Computed values

According to HSE, substitutional Pb on the Sn site (Pb_Sn) in TiPt6Sn (P4/mmm) (1/4 substitution) (remark: doubtful: it includes the strain energy of another functional's geometry) has a substitutional energy of 1.14 eV.

At the WC level, substitutional P on the Se site (P_Se) in Sn3SeTe2 (P-3m1) (1/4 substitution) (remark: doubtful: it includes the strain energy of another functional's geometry) shows a substitutional energy of 1.05 eV.

According to GGA-PBEsol, substitutional Be on the Si site (Be_Si) in dihafnium silicide (I4/mcm) (1/8 substitution) has a substitutional energy of 2.17 eV.

According to MACE-MPA-0 (machine-learned potential), substitutional P on the N site (P_N) (4-fold site) in Ba5NbN4F2 (Amm2) (1/16 substitution) has a substitutional energy of -0.31 eV.

According to MACE-MPA-0+D3(BJ) (machine-learned potential), substitutional S on the O site (S_O) (site 2 of 4) in Ga2GeO5 (Pnnm) (1/20 substitution) has a substitutional energy of 2.93 eV.

According to PET-OMat-S+D3(BJ) (machine-learned potential), substitutional Sn on the In site (Sn_In) (site 2 of 2) in In2GaAl3As6 (P3m1) (1/8 substitution) has a substitutional energy of 0.41 eV.

At the PET-MAD-S 1.6 (machine-learned potential) level, substitutional Zr on the Hf site (Zr_Hf) in K2HfPoO6 (Fm-3m) (1/4 substitution) shows a substitutional energy of 0.10 eV.

According to HSE, substitutional P on the Te site (P_Te) (site 2 of 2) in Cd5ZnS4Te2 (P3m1) (1/8 substitution) (remark: doubtful: it includes the strain energy of another functional's geometry) has a substitutional energy of 1.40 eV.

According to HSE, substitutional W on the Si site (W_Si) in B20 nickel monosilicide (1/16 substitution) (remark: doubtful: it includes the strain energy of another functional's geometry) has a substitutional energy of 0.99 eV.

At the GGA-PBEsol level, substitutional Nb on the Ta site (Nb_Ta) in TaCoSi (Pnma) (1/8 substitution) shows a substitutional energy of -0.06 eV.

At the PET-OMat-S (machine-learned potential) level, substitutional Mg on the Mn site (Mg_Mn) in MnIr4Ga3 (I4/mmm) (1/4 substitution) shows a substitutional energy of -0.70 eV.

At the LDA level, substitutional Zn on the Ga site (Zn_Ga) (site 1 of 2) in InCu3Ga4O8 (Pmm2) (1/8 substitution) (remark: doubtful: it includes the strain energy of another functional's geometry) shows a substitutional energy of 1.51 eV.

At the PET-MAD-S 1.6 (machine-learned potential) level, substitutional Cu on the Cd site (Cu_Cd) in Ag2CdSiSe3Te (Cm) (1/4 substitution) shows a substitutional energy of 1.08 eV.

According to r²SCAN+rVV10, substitutional Sc on the Ru site (Sc_Ru) in L12 NbRu3 (1/24 substitution) (remark: doubtful) has a substitutional energy of 0.26 eV.

At the GGA-PBEsol level, substitutional Hf on the Y site (Hf_Y) in YPdGe2 (P2_1/m) (1/8 substitution) shows a substitutional energy of 1.59 eV.

At the GGA-PBEsol level, substitutional Pt on the Pd site (Pt_Pd) (5-fold site) in La2Pd3ZnSn4 (C222) (1/9 substitution) shows a substitutional energy of -0.22 eV.

At the GGA-PBEsol level, substitutional Sn on the Si site (Sn_Si) in AlSiCN (P3m1) (1/18 substitution) shows a substitutional energy of 3.15 eV.

At the r²SCAN level, substitutional vanadium on the Bi site in SrBi2O6 (P-31m) (1/6 substitution) shows a substitutional energy of -4.98 eV.

At the PET-OMat-S (machine-learned potential) level, substitutional Ge on the Si site (Ge_Si) (4-fold site) in Sr2Cu4ZnSi3 (C222) (1/9 substitution) shows a substitutional energy of -0.14 eV.

According to GGA-PBEsol, substitutional Y on the Sr site (Y_Sr) in SrRh2As2 (P2_1/c) (1/8 substitution) has a substitutional energy of 0.09 eV.

At the GGA-PBEsol level, Ti substituting for Al (site 9 of 9) in InAl9Sb10 (P1) (1 in 18) shows a substitutional energy of 1.13 eV.

At the HSE level, substitutional Be on the Te site (Be_Te) in beta-tellurium trioxide (1/8 substitution) (remark: doubtful: it includes the strain energy of another functional's geometry) shows a substitutional energy of 5.35 eV.

At the r²SCAN+rVV10 level, substitutional Te (Te_Sn) in diamond cubic tin (1/32 substitution) shows a substitutional energy of 1.10 eV.

According to GGA-PBEsol, Cd substituting for In (site 2 of 4) in ScIn4Ga3N8 (Cm) (1 in 8) has a substitutional energy of 2.13 eV.